Calculated properties

hydrogen-passivated Si(100)-2×1 surface with one hydrogen atom on each dimer atom, etch step (*O)(*Si)(*SiH)SiH + HCl(g) → (*Si)(*SiH)SiHCl + *OH (HCl breaking the Si-O back bond; O inserted in one of its back bonds), 1.18 nm² surface cell by HSE06-D3(BJ)//r2SCAN+rVV10 (remark: its k-points omit Γ, so the gap may be too wide) -> calculated gap of the thin slab with its surface states (before the step) 2.29 eV, highest occupied level of the slab (before the step, relative to vacuum) -5.59 eV, lowest unoccupied level of the slab (before the step, relative to vacuum) -3.31 eV, calculated gap of the thin slab with its surface states (at the transition state) 2.29 eV, calculated gap of the thin slab with its surface states (with the products adsorbed) 2.30 eV